crystal	symmetry	theory	result
BC$_{3}$Ca$_{2}$N$_{3}$	P1, no. 1	r2SCAN+rVV10	volume per atom 15.2 A^3/atom
BIrW	Pnma, no. 62	DFT (PBE)	heat of formation -0.24 eV atom⁻¹
KBiHfS4	Pmma	DFT (r2SCAN)	mass per unit volume 4.54 g cm⁻³; E$_{coh}$ 4.36 eV atom⁻¹
Cl$_{6}$Cs$_{4}$Sn	P4/mnc, no. 128	r2SCAN+rVV10	mass per unit volume 3.60 g cm⁻³; formation energy ΔE$_{cp}$ relative to the most competing phases 41 meV atom⁻¹; E$_{coh}$ 3.33 eV atom⁻¹
H$_{3}$PdRb$_{3}$	P4/mmm, no. 123	DFT (PBE)	heat of formation -0.17 eV atom⁻¹
B4C	Cm	diffusion Monte Carlo on cohesion (with LDA's fixed nodes, against r2SCAN+rVV10)	change in cohesive energy on going from DFT to diffusion QMC -0.24 eV atom⁻¹
AcLaNiO$_{4}$	I4mm, no. 107	r2SCAN+U	heat of formation -3.02 eV atom⁻¹
SiV$_{2}$W	Ama2, no. 40	DFT (r2SCAN)	net magnetization 0.00 μ_B/atom